Calculated properties

- SrZrAu2Zn2 (space group P-3m1): PET-OMAD-S (machine-learned potential) minimum optical phonon frequency ω_min at the Γ point (imaginary modes negative) 66.85 cm⁻¹
- NbIr3 (space group P6_3/mmc), in the unit cell of WIr3: DFT (PBEsol) minimum optical phonon frequency ω_min at the Γ point (imaginary modes negative) 121.0 cm⁻¹